Simulation summary

When a neutral Ca vacancy in Ca2SnO4 [Pbam] (Ca-rich) is calculated with r2SCAN, the unrelaxed formation energy E_f is 10.72 eV and the ΔM_tot is 2 μB.

When the point defect La_Hf in polar orthorhombic HfO2 [Pca2_1, no. 29] is calculated with HSE06, the trap level E_t − E_v (0/−1) is 0.75 eV and the trap depth E_c − E_t (0/−1) is 5.34 eV.

We ran r2SCAN on AgInSe2 (10-11) [R-3m, no. 166] (top layer a half-occupied layer of Ag, then Se) and found that its outward shift δz of outer Ag atoms with respect to mid-slab is -1.02 Å.

When LaPtIn (10-10) [P-62m, no. 189] (top layer La, then Pt) is calculated with r2SCAN, the surface energy per unit area is 1.16 J/m2.

When the point defect V_N in Mg2TaN3 [C2/m, no. 12] (site 8j at 0.25 0.17 0.27) is calculated with r2SCAN with HSE06 band edges (remark: further charges may be stable), the zero-phonon line energy E_ZPL for capture of a hole by the defect with charge +2 is 1.14 eV, the Franck–Condon shift for hole capture at charge +2 is 0.59 eV, the ⟨ħω⟩ (h⁺ capture, initial q = +2) is 55 meV, the Huang–Rhys factor (lower bound) for hole capture in the +2 charge state is 10.7, the crossing-point barrier for nonradiative multiphonon hole capture by the center in charge state +2 is 0.13 eV and the PL band maximum ħω_max for radiative capture of a VBM hole in charge state +2 is 0.55 eV.

We ran r2SCAN on the C_O–V_O center in m-ZrO2 (remark: C_O–v_O(+8) is lower with its parts further apart; the host may rearrange around C_O–v_O(+8); C_O–v_O(+8) may not be converged; C_O(+6) may not be converged) and found that its E_bind (C_O[+6] + V_O[+2] → (C_O-V_O)[+8], energy cost of separating the pair) is -2.27 eV.

When interstitial Bi in YBi(PO4)2 [I-4m2] is calculated with DD-RSH-CAM (remark: further charges may be stable), the trap level E_t − E_v (−1/−2) is 5.89 eV, the trap depth E_c − E_t (−1/−2) is 1.76 eV, the trap level E_t − E_v (−2/−3) is 5.91 eV and the trap depth E_c − E_t (−2/−3) is 1.74 eV.

We ran r2SCAN on K migration by the interstitial mechanism in HfZrO4 (ordered ferroelectric, charge +1) (remark: this method missed its lab check) and found that its diffusion barrier along [0 0 1] is 1.60 eV.

We ran r2SCAN on Nb3Ru5B2 (110) [P4/mbm, no. 127] (top layer 2 Ru, then Nb2Ru2B2) and found that its work function φ is 4.09 eV.

When orthorhombic perovskite NaUO3 (001) (top layer 2 O, then O, from the bulk band edges) is calculated with r2SCAN+U, the electron affinity (EA) is 2.47 eV.

When a statistically disordered mixed crystal of (V0.25Fe0.75)2O3 [R-3c, no. 167] is calculated with r2SCAN+U, the average magnitude of the local Fe spin moment (atomic spheres) is 3.88 μB, the average magnitude of the local V spin moment (atomic spheres) is 1.40 μB and the average magnitude of the local O spin moment (atomic spheres) is 0.07 μB.

We ran r2SCAN on the (20-1) surface of Cr4As3 [Cm] (ending in As over Cr) and found that its work function φ is 4.75 eV.

When the point defect V_As in MgSiAsP [Cc, no. 9] is calculated with r2SCAN with HSE06 band edges, the luminescence band width at room temperature for capture of an electron by the defect with charge +1 is 0.31 eV.

When the point defect V_O in cubic spinel ZnIn2O4 is calculated with r2SCAN with HSE06 band edges (remark: further charges may be stable), the number of unpaired spins in charge state +2 is 0.00, the number of unpaired spins in charge state +1 is 1 and the number of unpaired spins in charge state 0 is 0.00.

We ran r2SCAN with HSE06 band edges on the point defect Zr_Bi in Bi2O3 [P-42_1c, no. 114] (in the growth that favours it most) and found that its E_form (E_F at midgap) is 0.38 eV.

When the Sr_Y + Y_Sr antisite pair in SrY2Si3O10 [P2_1/m, no. 11] (charge: 0) is calculated with r2SCAN, the defect formation energy E_form of a closely spaced antisite pair is 1.55 eV.